Task: estimate the r²SCAN result for FeGeZr2 [P2_1/m].
Answer: mean distance from the Fe site to its 9 nearest neighbours 2.702 Å